DFT results

| Crystal | System | Theory | Remark | Result |
|---|---|---|---|---|
| gas-phase reaction Bi(NEtMe)3 + NH3 → Bi(NH2)(NEtMe)2 + HNEtMe | - | ωB97M-V//PBE0-D3(BJ) | not checked against measurements; the barrier from the reactants' complex may be much higher | activation enthalpy at 298 K (one step, from separated reactants) 59.7 kJ/mol; Gibbs energy of activation at 298 K and 1 bar (one step, from separated reactants) 106 kJ/mol; Gibbs energy of activation at 500 K and 1 bar (one step, from separated reactants) 138 kJ/mol; Gibbs energy of activation at 700 K and 1 bar (one step, from separated reactants) 168 kJ/mol |
| reduced-density amorphous InGaZnO$_4$ (ρ = 5.24 g cm⁻³) | O atom (bonded to 3 Ga at 1.85 to 1.92 Å), undefected host, quenched structure no. 2 | r2SCAN with semicore states | such values missed their lab check; a learned potential made the glass | quadrupole coupling C_Q of ¹⁷O 5.92 MHz |